Computed values

With HSE06, we obtain for Ti2GeSi (space group Amm2) a DOS within ~0.4 eV of E_F of 0.305 states/eV per atom. With PBEsol, we obtain for W2Ta2Si7Ge (space group I4mm) a DOS within ~0.4 eV of E_F of 0.229 states/eV per atom, a shear modulus (VRH average) of 174.0 GPa, a Young's modulus (Voigt–Reuss–Hill average) of 408.0 GPa, a second-order elastic constant C11 of 453.0 GPa, a second-order elastic constant C12 of 39.73 GPa and a second-order elastic constant C13 of 103.0 GPa. Calculations on SnGeMoSiO6 (space group R3) with r²SCAN yield a DOS within ~0.4 eV of E_F of 0.292 states/eV per atom, a spin polarization ratio near the Fermi energy of 100 % and a maximum local spin moment of 1.730 Bohr magnetons. Calculations on Ta3NbAs4O4 (space group P1) with HSE03 yield a DOS within ~0.4 eV of E_F of 0.261 states/eV per atom.